Computed values

crystal  system  functional  remark  C_Q (e²qQ/h) of ¹⁷O [MHz]  quadrupolar asymmetry
amorphous indium-gallium oxide (1:5 In:Ga)  O atom (bonded to 2 In and 2 Ga at 1.96 to 2.35 Å), melt-quench model no. 4, without defects  r2SCAN  such values missed their lab check; a learned potential made the glass  3.35  0.53